Simulation summary

Task: estimate the rev-vdW-DF2 result for ZrMoSi4 (F222).
Answer: N(E) within ~0.2 eV of EF 0.325 states/eV per atom

Q: What does DFT (PBEsol) give for Ti5CN4 (C2/m) (+0.75% shear strain between [001] and [010])?
A: The N(E) within ~0.2 eV of EF is 0.349 states/eV per atom, the E(ε) − E(0) is 0.372 meV atom⁻¹ and the shearing stress (τ) is 1.690 GPa.